Simulation summary

At the r2SCAN level, SrMnNiP<sub>2</sub> (I-4m2) shows a volume magnetization μ<sub>0M</sub> of 0.39 T and a spin polarization P at the Fermi energy of 99 %.

At the r2SCAN level, Pd<sub>2</sub>O<sub>2</sub>F<sub>3</sub> (C2/c) shows an elastic stiffness C11 of 213 GPa, an elastic stiffness C12 of 96.1 GPa, an elastic stiffness C13 of 83.8 GPa, an elastic stiffness C22 of 146 GPa, an elastic stiffness C23 of 93.5 GPa and an elastic stiffness C33 of 158 GPa.

At the r²SCAN+U+rVV10 level, vanadium(IV) fluoride (P2<sub>1</sub>/c) shows an elastic stiffness C11 of 39.8 GPa, an elastic stiffness C12 of 12.7 GPa, an elastic stiffness C13 of 21.5 GPa, an elastic stiffness C22 of 47.8 GPa, an elastic stiffness C23 of 31.6 GPa and an elastic stiffness C33 of 70.8 GPa.

At the r²SCAN+rVV10 level, Ca<sub>2</sub>InSbP (P2<sub>1</sub>/m) shows a DOS(E<sub>F</sub>) of 0.16 per eV per atom.

According to r2SCAN, Ti<sub>8</sub>Sb (I4/mmm) has an avg. Bader charge (Ti) of 0.23 e and an avg. Bader charge (Sb) of -1.68 e.

According to r2SCAN, HfVGaN (P-3m1) has a plasma frequency of 3.06 eV, a Fermi velocity v<sub>F</sub> (rms) of 3.83 ×10⁵ m/s, a ρ·λ of 24.3 ×10⁻¹⁶ Ω m², a plasma frequency along the direction where it is lowest of 0.28 eV, a maximum plasma frequency of 3.74 eV and a ρλ product along the best axis of 16.2 ×10⁻¹⁶ Ω m².

According to r2SCAN, Fe<sub>2</sub>Co<sub>3</sub> (R-3m) has a bulk modulus B of 199 GPa.

At the r2SCAN level, CaMn<sub>3</sub>Al<sub>9</sub> (C2/m) shows a largest sphere-integrated spin magnetic moment of 2.83 Bohr magnetons.

At the r2SCAN level, Y<sub>3</sub>Mg<sub>3</sub>PdPt<sub>2</sub> (P-62m) shows a mean atoms-in-molecules (AIM) basin volume for Y of 16.5 Å^3, a mean atoms-in-molecules (AIM) basin volume for Mg of 7.6 Å^3, a mean atoms-in-molecules (AIM) basin volume for Pd of 42.2 Å^3 and a mean atoms-in-molecules (AIM) basin volume for Pt of 38.7 Å^3.

According to r2SCAN, Na<sub>2</sub>Pt<sub>3</sub>Ga (R-3m) has a perceptual lightness L* of 79, an a* (CIELAB colour) of 2, a CIELAB b* of 3 and a CIELAB chroma C* of 4.

At the r²SCAN+rVV10 level, Y<sub>4</sub>InTe<sub>2</sub> (Cmcm) shows a main component V<sub>zz</sub> of the EFG tensor at In of -4.36 ×10²¹ V/m², an asymmetry parameter of the electric field gradient at In of 0.78, an In NQCC (absolute value) of 81.3 MHz, a highest nuclear quadrupole resonance frequency of indium of 12.9 MHz, a main component V<sub>zz</sub> of the EFG tensor at Te of -2.99 ×10²¹ V/m² and an asymmetry parameter of the electric field gradient at Te of 0.23.

At the r2SCAN level, sodium lithium carbonate (P-6) shows an energy separation ΔE to the next valence band of 0.04 eV.